DFT results

Within hybrid DFT (HSE06), HgMg₃Se₃Te (Amm2) (remark: doubtful: it includes the strain energy of another functional's geometry) is found to have an energy of mixing from HgMg3Te4 and HgMg3Se4 in the Amm2 structure of 1.272 meV/atom.